Simulation summary

HSE06 run on CuLi₂Sr (space group Cmcm) finished: bulk modulus K = 20 GPa
PBEsol run on MnPt₉Sc₂ (space group I4/mmm), I4/mmm ordering, 67% unlike pairs (remark: not the ground state) finished: bulk modulus K = 232 GPa
PET-OMAD-S (machine-learned potential) run on Pb₂SSn₂Te₃ (space group P4/mmm) finished: bulk modulus K = 44 GPa
r2SCAN run on Cd4AgAl3 (space group P4/mmm) finished: bulk modulus K = 71 GPa
HSE06 run on V2CrFe (space group Fm-3m) finished: bulk modulus K = 261 GPa
HSE06 run on Na2SiMoN4 (space group I-4) finished: bulk modulus K = 84 GPa
r2SCAN run on As₂CdNa₄ (space group R3̄m) finished: bulk modulus K = 23 GPa
MACE-MPA-0 (machine-learned potential) run on Ni₄Pt (space group Immm) finished: bulk modulus K = 216 GPa
PET-OMAD-S (machine-learned potential) run on ordered GaSe₀.₂S₀.₈ (space group Immm) finished: bulk modulus K = 68 GPa
MACE-MPA-0 (machine-learned potential) run on BaPtIrGa2 (space group I-4m2) finished: bulk modulus K = 68 GPa
PET-OMat-S (machine-learned potential) run on Co₂CuNbTi (space group Ama2) finished: bulk modulus K = 166 GPa
r2SCAN run on NSnY₃ (space group Pm3̄m) finished: bulk modulus K = 96 GPa